Calculated properties

* Co (cobalt) (Fm-3m, #225), Mn_Co + H_i defect complex, 108 atoms in the defect-free supercell: RPBE on rescaled r2SCAN geometries (remark: not checked against measurements; only an order of magnitude, with no vibrational entropy) base-10 logarithm of the mass-action constant for pair formation at 100 °C (dilute solution, concentrations per host atom) 1.7, base-10 logarithm of the mass-action constant for pair formation at 400 °C (dilute solution, concentrations per host atom) 1.4
* Cu (Fm-3m), Co-N pair (Co on Cu's site and interstitial N), 108-site supercell: RPBE on rescaled r2SCAN geometries (remark: not checked against measurements; the functionals find different magnetic states; only an order of magnitude, with no vibrational entropy) base-10 logarithm of the mass-action constant for pair formation at 100 °C (dilute solution, concentrations per host atom) 9.6, base-10 logarithm of the mass-action constant for pair formation at 400 °C (dilute solution, concentrations per host atom) 5.7
* Al (aluminum) (Fm-3m, #225), Ta_Al + O_i defect complex, 108 atoms in the defect-free supercell: PBEsol on rescaled r2SCAN geometries (remark: not checked against measurements; the interaction reaches far, so further shells and periodic images may matter; only an order of magnitude, with no vibrational entropy) base-10 logarithm of the mass-action constant for pair formation at 100 °C (dilute solution, concentrations per host atom) 2.3, base-10 logarithm of the mass-action constant for pair formation at 400 °C (dilute solution, concentrations per host atom) 1.7
* Ir (iridium) (Fm-3m, #225), Cu_Ir + N_i defect complex, 108 atoms in the defect-free supercell: RPBE on rescaled r2SCAN geometries (remark: not checked against measurements; only an order of magnitude, with no vibrational entropy) base-10 logarithm of the mass-action constant for pair formation at 100 °C (dilute solution, concentrations per host atom) 3.1, base-10 logarithm of the mass-action constant for pair formation at 400 °C (dilute solution, concentrations per host atom) 2.2
* Ru (P63/mmc), B-H pair (interstitial B and interstitial H), 96-site supercell: PBEsol on rescaled r2SCAN geometries (remark: not checked against measurements; only an order of magnitude, with no vibrational entropy) base-10 logarithm of the mass-action constant for pair formation at 100 °C (dilute solution, concentrations per host atom) 0.6, base-10 logarithm of the mass-action constant for pair formation at 400 °C (dilute solution, concentrations per host atom) 0.5